{"formula": "a-GaZnO (Ga:Zn = 1:1)", "case": "Ga atom (neighbours O at 1.84, 1.86 and 1.96 Å; H at 1.55 Å; nearest metal Ga at 3.12 Å; 1.55 Å from the defect) at an O vacancy holding one H (charge 0; as H on metal; the missing O was bonded to 2 Ga and 1 Zn; nearest metals Ga at 1.8 Å, Ga at 1.8 Å, Ga at 3.5 Å, Zn at 3.6 Å and Zn at 3.6 Å)", "xc": "HSE06 on r²SCAN geometries", "remark": "not checked against measurements; a learned potential made the glass; this method's Ga and In couplings were 30 to 70% too small in two measured radicals; the isotropic part lacks core polarization; this form is never the stable one in HSE06", "isotropic ⁶⁹Ga hyperfine coupling [MHz]": 160, "principal ⁶⁹Ga hyperfine value (smallest in size) [MHz]": 145, "principal ⁶⁹Ga hyperfine value (middle in size) [MHz]": 146, "principal ⁶⁹Ga hyperfine value (largest in size) [MHz]": 190}
{"formula": "a-GaZnO (Ga:Zn = 1:2)", "case": "Ga atom (neighbours O at 1.85, 1.90 and 1.92 Å; nearest metal Zn at 2.87 Å; 1.64 Å from the defect) with the most spin in its sphere at an O vacancy (charge +1; the missing O was bonded to 1 Ga and 2 Zn; nearest metals Ga at 1.6 Å, Zn at 1.9 Å, Zn at 2.1 Å, Ga at 2.9 Å and Zn at 3.4 Å)", "xc": "DFT-r2SCAN", "remark": "not checked against measurements; a learned potential made the glass; this method's Ga and In couplings were 30 to 70% too small in two measured radicals; the isotropic part lacks core polarization; this form is never the stable one in HSE06", "isotropic ⁶⁹Ga hyperfine coupling [MHz]": 2451, "principal ⁶⁹Ga hyperfine value (smallest in size) [MHz]": 2376, "principal ⁶⁹Ga hyperfine value (middle in size) [MHz]": 2377, "principal ⁶⁹Ga hyperfine value (largest in size) [MHz]": 2600}
{"formula": "a-InGaZnO (In:Ga:Zn = 2:3:1)", "case": "metal with the most spin at an O vacancy (charge +1)", "xc": "HSE06 on r²SCAN geometries", "remark": "not checked against measurements; a learned potential made the glass; this method's Ga and In couplings were 30 to 70% too small in two measured radicals; the isotropic part lacks core polarization; such forms are almost never the stable ones; some sites may ionize in a larger cell", "isotropic ⁶⁹Ga hyperfine coupling (mean over 18 sites where that is Ga) [MHz]": 1866, "isotropic ⁶⁹Ga hyperfine coupling (lowest of 18 sites where that is Ga) [MHz]": 818}
{"formula": "a-InGaZnO (In:Ga:Zn = 3:2:1)", "case": "metal with the most spin at an O vacancy holding one H (charge 0; with one electron trapped on metals)", "xc": "DFT-r2SCAN", "remark": "not checked against measurements; a learned potential made the glass; this method's Ga and In couplings were 30 to 70% too small in two measured radicals; the isotropic part lacks core polarization; such forms are almost never the stable ones; some sites may ionize in a larger cell; some sites have a separate and much higher structure than the next lower charge's", "isotropic ⁶⁹Ga hyperfine coupling (mean over 6 sites where that is Ga) [MHz]": 1933, "isotropic ⁶⁹Ga hyperfine coupling (lowest of 6 sites where that is Ga) [MHz]": 1207, "isotropic ⁶⁹Ga hyperfine coupling (highest of 6 sites where that is Ga) [MHz]": 3009, "scatter (1σ) of the isotropic ⁶⁹Ga hyperfine coupling (over 6 sites where that is Ga) [MHz]": 701}